First-principles data

Compound; Space group; Method; Result; experimental value
Ga6ZnCu2Ti3; P4/mmm, #123; r2SCAN+rVV10; "theoretical density 7.30 g/cm^3; energy above the convex hull of competing phases -7 meV per atom; E_coh 4.00 eV per atom; D(EF) 0.36 per eV per atom"; -
Cs6O3Te2; Pm-3m, #221; r2SCAN+rVV10; "theoretical density 4.68 g/cm^3; energy above the convex hull of competing phases -27 meV per atom; E_coh 3.12 eV per atom"; -
Al2CoLa; Cmcm, #63; PBEsol; "theoretical density 5.72 g/cm^3; energy above the convex hull of competing phases 18 meV per atom; D(EF) 0.43 per eV per atom"; -
rhodium germanide (RhGe); Pm-3m, #221; r2SCAN; "theoretical density 10.27 g/cm^3; E_coh 4.91 eV per atom; D(EF) 0.949 per eV per atom"; RhGe (orthorhombic, Pnma): density = 9.7 g/cm³
V18Te17; P-6m2; r2SCAN+rVV10; "theoretical density 6.40 g/cm^3; energy above the convex hull of competing phases 79 meV per atom; E_coh 4.29 eV per atom"; -
HgSbP; P3m1, #156; r2SCAN+rVV10; "theoretical density 8.15 g/cm^3; energy above the convex hull of competing phases 124 meV per atom; E_coh 2.23 eV per atom; D(EF) 0.27 per eV per atom"; -
AlLi3Cs4As2Te2; Pccm, #49; r2SCAN+rVV10; "theoretical density 4.34 g/cm^3; energy above the convex hull of competing phases 17 meV per atom; E_coh 2.92 eV per atom"; -
Pt2PdTi; P4/mmm, #123; r2SCAN; "theoretical density 15.12 g/cm^3; energy above the convex hull of competing phases 5 meV per atom; E_coh 5.89 eV per atom; D(EF) 0.22 per eV per atom"; -